Computed values

At the r2SCAN level, Rb2P5N in Fmmm (remark: doubtful: two programs disagree under PBEsol) shows a ΔE_mix vs. I4/mcm RbN₃ and I4/mcm RbP₃ of 11.15 meV atom⁻¹.